Calculated properties

DFT-HSE06 run on Ta4MoRuC2N4 (Cm) (remark: doubtful: it includes the strain energy of another functional's geometry) finished: ΔE_mix vs. Pm Ta2MoCN2 and Pm Ta2RuCN2 = 19.19 meV atom⁻¹